ordered In$_{0.5}$Ga$_{0.5}$N (space group P3m1), at 6 gigapascals; DFT-PBEsol; V/N 13 A^3/atom
CoNiAgIr (space group Pmm2), -0.5% strain applied along the [010] axis; MS-PBEl; V/N 14 A^3/atom
Na$_{2}$LaBiTeS$_{3}$ (space group Pm); DFT-PBEsol; incompressibility 38 GPa
ZrTi$_{2}$N (space group C2/m); DFT-HSE06; calculated band-gap energy 0.0 eV
MgFe2O3 (space group C2/m), at 3 GPa; AM05 (remark: not the ground state); calculated band-gap energy 0.0 eV
Ir$_{4}$Ni (space group R-3m); DFT-r2SCAN; lowest zone-center optical phonon frequency (negative if imaginary) 69.42 cm^-1
ordered ZnSiP$_{0.5}$As$_{1.5}$ (space group C2), (001) biaxial strain, ε = +1%; DFT-HSE06; calculated band-gap energy 1.8 eV
Cs$_{3}$TeO$_{4}$H (space group P-43m); DFT-HSE06; mass density 3.952 g/cc; ⟨d$_{NN}$⟩ 2.406 Å; lattice constant a 6.286 Å; mean distance d$_{avg}$ of the 4 nearest atoms from the Te site 1.816 Å
ScTa$_{5}$ (space group P-62m); DFT-r2SCAN; mass density 13.72 g/cc; ⟨d$_{NN}$⟩ 2.933 Å; lattice constant a 5.193 Å; cell parameter along the c axis 4.923 Å; mean distance d$_{avg}$ of the 12 nearest atoms from the Ta site 2.999 Å
CdI2-type germanium diiodide, (0001) biaxial strain, ε = +0.75%; rVV10; strain energy 0.554 meV per atom; avg. in-plane stress (+ = tension) 0.321 GPa
Au$_{2}$CrO$_{2}$ (space group P-3m1), (0001) biaxial strain, ε = -1%; DFT-r2SCAN; calculated band-gap energy 0.0 eV
BiInSb$_{2}$Se$_{6}$ (space group Cm); DFT (LDA) (remark: doubtful: the gap is so narrow that the bands may be inverted); reciprocal of the direction-averaged inverse hole effective mass 0.146 m₀
palladium silicide (space group P4/nmm); DFT-PBEsol (remark: without LO-TO splitting); top zone-centre optical mode 447 cm^-1
V$_{5}$Ru (space group Cmmm), (100) biaxial strain, ε = -1.5%; DFT-HSE06; calculated band-gap energy 0.0 eV
TiHfSSe3 (space group P3m1), at 1.5 GPa; HSE12 (remark: doubtful); calculated band-gap energy 0.6 eV
Ru$_{7}$Al (space group Fmm2); DFT-r2SCAN; mass density 11.25 g/cc; ⟨d$_{NN}$⟩ 2.629 Å; lattice constant a 5.422 Å; lattice constant b 8.559 Å; cell parameter along the c axis 9.346 Å; mean distance d$_{avg}$ of the 12 nearest atoms from the Al site 2.681 Å
HfTiInN (space group P-3m1); MACE-MPA-0 (machine-learned potential); V/N 16 A^3/atom
La$_{4}$Ti$_{3}$O$_{12}$ (space group R-3), (11-20) biaxial strain, ε = +1.2%; DFT-r2SCAN; low-frequency dielectric constant 70
CuLuSe$_{2}$ (space group P3m1); HSEsol; calculated band-gap energy 1.6 eV
MgYAlGe2 (space group P3m1); DFT-HSE06; lowest zone-center optical phonon frequency (negative if imaginary) 114.6 cm^-1
CaLiAs (space group I4/mmm); DFT-r2SCAN; V/N 22 A^3/atom
ScAl$_{2}$N$_{3}$ (space group I-4m2); DFT-PBEsol; formation energy -1.5 eV/atom
barium indate (space group P4/mmm); DFT-PBEsol; Hill shear modulus 26.59 GPa; VRH-averaged elastic modulus E 73.57 GPa; elastic modulus C$_{11}$ 159.2 GPa; elastic modulus C$_{12}$ 153.3 GPa; elastic modulus C$_{13}$ 59.15 GPa
ordered LaAlSe$_{1.5}$S$_{0.5}$ (space group Cm); BEEF-vdW; m$_{e}$* 0.54 m₀